| compound | system | functional | remark | initial-state contribution to the O 1s binding energy shift from the average over O atoms in the defect-free film [eV] | O 1s binding energy shift in the initial-state approximation, relative to the same atom without the defect [eV] |
|---|---|---|---|---|---|
| amorphous indium gallium zinc oxide with an atomic ratio of In:Ga:Zn = 1:3:2 | O atom (bonded to 2 Ga and 1 Zn; 2.90 Å from the defect) at interstitial H (charge +1; as a hydroxyl; nearest metals Ga at 2.3 Å, Zn at 2.4 Å, Ga at 3.3 Å, Zn at 3.3 Å and Zn at 3.4 Å) | r2SCAN | not checked against measurements; a learned potential made the glass; without the cell's charged background, about 0.2 eV higher per unit of positive charge; with the core hole its sign may differ | 0.31 | 0.04 |
| amorphous In-Ga-Zn oxide (In:Ga:Zn = 5:1:3) | O atom (bonded to 3 In; 3.15 Å from the defect) at interstitial H (charge +1; as a hydroxyl; nearest metals In at 2.6 Å, Zn at 2.6 Å, In at 2.6 Å, In at 2.6 Å and In at 2.7 Å) | r2SCAN | not checked against measurements; a learned potential made the glass; without the cell's charged background, about 0.2 eV higher per unit of positive charge; with the core hole its sign may differ | -0.32 | 0.09 |